First-principles data

[PBEsol+DMFT] Cr4NiGaS8 (I-4m2), neutral Ga-on-Cr antisite, 28-atom cell: largest lasting moment of a d shell in the paramagnet = 3.093 μB, largest instantaneous moment of a d shell = 3.318 μB
[PBEsol+DMFT] Ir₄Pt₄Cu₃Ni₃ (P1, triclinic): largest lasting moment of a d shell in the paramagnet = 0.335 μB, largest instantaneous moment of a d shell = 1.051 μB, mass enhancement of the quasiparticles = 1.278
[PBEsol+DMFT] CrPt₄ (C2/m, monoclinic), Zn incorporated on the Pt sublattice (ZnPt) (site 1 of 2), 1 in 24: largest lasting moment of a d shell in the paramagnet = 3.107 μB, largest instantaneous moment of a d shell = 3.461 μB
[PBEsol+DMFT] RuSi₄P₄ (P1, triclinic), As incorporated on the P sublattice (AsP) (site 4 of 4), 1 in 24: largest lasting moment of a d shell in the paramagnet = 0.059 μB, largest instantaneous moment of a d shell = 1.351 μB
[PBEsol+DMFT] LiLa₂FeO₆ (R3̄, rhombohedral), Zn incorporated on the Fe sublattice (ZnFe), 1 in 4 (remark: not the ground state): largest lasting moment of a d shell in the paramagnet = 2.819 μB, largest instantaneous moment of a d shell = 3.093 μB
[PBEsol+DMFT] full-Heusler MnCo₂Sn, Li incorporated on the Sn sublattice (LiSn), 1 in 8: largest lasting moment of a d shell in the paramagnet = 3.539 μB, largest instantaneous moment of a d shell = 3.690 μB
[PBEsol+DMFT] MoIr₂Co (Cmcm, orthorhombic): largest lasting moment of a d shell in the paramagnet = 0.289 μB, largest instantaneous moment of a d shell = 1.756 μB
[PBEsol+DMFT] MnAgIn2Te4 (I-42m), Re substituting for Mn, 1 in 4: largest lasting moment of a d shell in the paramagnet = 4.252 μB, largest instantaneous moment of a d shell = 4.303 μB
[PBEsol+DMFT] Ni₃Cu₂(101̄1) (R3̄m, rhombohedral), 4.3 Å film: largest lasting moment of a d shell in the paramagnet = 0.692 μB, largest instantaneous moment of a d shell = 1.033 μB, mass enhancement of the quasiparticles = 3.510
[PBEsol+DMFT] PdNb₂S₆ (C2/m, monoclinic), neutral interstitial Pd (Pdᵢ), 27-atom cell: largest lasting moment of a d shell in the paramagnet = 0.173 μB, largest instantaneous moment of a d shell = 1.647 μB
[PBEsol+DMFT] Mn₃Ge (I4/mmm, tetragonal), neutral Ge vacancy (VGe), 32-atom cell: largest lasting moment of a d shell in the paramagnet = 2.156 μB, largest instantaneous moment of a d shell = 2.741 μB
[PBEsol+DMFT] RuCuO₄ (Pnc2, orthorhombic): largest lasting moment of a d shell in the paramagnet = 0.341 μB, largest instantaneous moment of a d shell = 1.738 μB
[PBEsol+DMFT] LaRhCoAs₂ (P4/nmm, tetragonal): largest lasting moment of a d shell in the paramagnet = 0.139 μB, largest instantaneous moment of a d shell = 1.377 μB
[PBEsol+DMFT] Cu2CrGaO4 (C2/m): largest lasting moment of a d shell in the paramagnet = 2.920 μB, largest instantaneous moment of a d shell = 3.064 μB
[PBEsol+DMFT] V₄C₂PS (P6̄m2, hexagonal): largest lasting moment of a d shell in the paramagnet = 0.230 μB, largest instantaneous moment of a d shell = 1.802 μB
[PBEsol+DMFT] chromium mononitride (I4/m, tetragonal): largest lasting moment of a d shell in the paramagnet = 0.349 μB, largest instantaneous moment of a d shell = 1.937 μB
[PBEsol+DMFT] IrNiO₄ (I4₁md, tetragonal): largest lasting moment of a d shell in the paramagnet = 0.692 μB, largest instantaneous moment of a d shell = 1.369 μB, mass enhancement of the quasiparticles = 2.160
[PBEsol+DMFT] MnCo₂PdNi₄ (Pmmm, orthorhombic): largest lasting moment of a d shell in the paramagnet = 3.191 μB, largest instantaneous moment of a d shell = 3.446 μB
[PBEsol+DMFT] Zr₆RuTe₂ (P31m, trigonal), S incorporated on the Te sublattice (STe), 1 in 6: largest lasting moment of a d shell in the paramagnet = 0.067 μB, largest instantaneous moment of a d shell = 1.515 μB
[PBEsol+DMFT] Rh₅Ni₄(101) (I4/mmm, tetragonal), 6.6 Å film: largest lasting moment of a d shell in the paramagnet = 0.350 μB, largest instantaneous moment of a d shell = 1.305 μB, mass enhancement of the quasiparticles = 1.715
[PBEsol+DMFT] NiBi₂O₆ (Pnnm, orthorhombic): largest lasting moment of a d shell in the paramagnet = 0.237 μB, largest instantaneous moment of a d shell = 1.249 μB
[PBEsol+DMFT] MgNi2As (Cmcm), (010) surface, 9.6 Å film: largest lasting moment of a d shell in the paramagnet = 0.051 μB, largest instantaneous moment of a d shell = 0.944 μB, mass enhancement of the quasiparticles = 1.235
[PBEsol+DMFT] Ti₃Au₂In (P4/mmm, tetragonal), neutral Ti-on-In antisite defect (TiIn), 24-atom cell: largest lasting moment of a d shell in the paramagnet = 0.498 μB, largest instantaneous moment of a d shell = 1.729 μB
[PBEsol+DMFT] CaYRh₄Sn₂(112̄0) (P6̄m2, hexagonal), 4.4 Å film: largest lasting moment of a d shell in the paramagnet = 0.118 μB, largest instantaneous moment of a d shell = 1.156 μB, mass enhancement of the quasiparticles = 1.146